We ran PBE+D3(BJ) on a sulfur-on-selenium substitution in copper diselenide in #205 (with 12.5% sulfur) and found that its density of states within about 0.4 eV of the Fermi level is 0.581 states/eV per atom.